First-principles data

Ni2Ga3 (P-3m1) / r2SCAN (remark: not checked against measurements) / total Fermi surface area, summed over both spins: 23.0 Å⁻² / ⟨vF⟩: 8.32 ×10⁵ m/s / g(EF), electronic density of states per atom at the Fermi level: 0.265 states/(eV atom)
copper (Cu) / TASK (remark: not checked against measurements) / total Fermi surface area, summed over both spins: 46.5 Å⁻² / ⟨vF⟩: 12.2 ×10⁵ m/s / g(EF), electronic density of states per atom at the Fermi level: 0.268 states/(eV atom)
CrB-type VB (Cmcm) / LAK (remark: not checked against measurements) / total Fermi surface area, summed over both spins: 22.4 Å⁻² / ⟨vF⟩: 4.73 ×10⁵ m/s / g(EF), electronic density of states per atom at the Fermi level: 0.278 states/(eV atom)
L12 scandium trialuminide / HSE06 (remark: not checked against measurements) / total Fermi surface area, summed over both spins: 23.0 Å⁻² / ⟨vF⟩: 10.6 ×10⁵ m/s / g(EF), electronic density of states per atom at the Fermi level: 0.256 states/(eV atom)
Mg2Ni3Si Laves phase / r2SCAN (remark: not checked against measurements) / total Fermi surface area, summed over both spins: 18.8 Å⁻² / ⟨vF⟩: 4.68 ×10⁵ m/s / g(EF), electronic density of states per atom at the Fermi level: 0.388 states/(eV atom)
CaZn2Al2 (I4/mmm, no. 139) / TASK (remark: not checked against measurements) / total Fermi surface area, summed over both spins: 25.6 Å⁻² / ⟨vF⟩: 10.3 ×10⁵ m/s / g(EF), electronic density of states per atom at the Fermi level: 0.314 states/(eV atom)
rock-salt HfN (Fm-3m) / LAK (remark: not checked against measurements) / total Fermi surface area, summed over both spins: 46.1 Å⁻² / ⟨vF⟩: 11.8 ×10⁵ m/s / g(EF), electronic density of states per atom at the Fermi level: 0.295 states/(eV atom)
Ru2B3 (P63/mmc, no. 194) / LAK (remark: not checked against measurements) / total Fermi surface area, summed over both spins: 20.7 Å⁻² / ⟨vF⟩: 7.36 ×10⁵ m/s / g(EF), electronic density of states per atom at the Fermi level: 0.183 states/(eV atom)
LiAg2Al (Fm-3m, no. 225) / r2SCAN (remark: not checked against measurements) / total Fermi surface area, summed over both spins: 34.9 Å⁻² / ⟨vF⟩: 13.1 ×10⁵ m/s / g(EF), electronic density of states per atom at the Fermi level: 0.260 states/(eV atom)
molybdenum (Mo) / r2SCAN (VASP) (remark: not checked against measurements) / total Fermi surface area, summed over both spins: 48.4 Å⁻² / ⟨vF⟩: 9.55 ×10⁵ m/s / g(EF), electronic density of states per atom at the Fermi level: 0.540 states/(eV atom)
half-Heusler MgNiBi (F-43m, no. 216) / LAK (remark: not checked against measurements) / total Fermi surface area, summed over both spins: 27.3 Å⁻² / ⟨vF⟩: 7.34 ×10⁵ m/s / g(EF), electronic density of states per atom at the Fermi level: 0.477 states/(eV atom)
LiAg2Ge (Fm-3m) / r2SCAN (remark: not checked against measurements) / total Fermi surface area, summed over both spins: 26.0 Å⁻² / ⟨vF⟩: 10.9 ×10⁵ m/s / g(EF), electronic density of states per atom at the Fermi level: 0.240 states/(eV atom)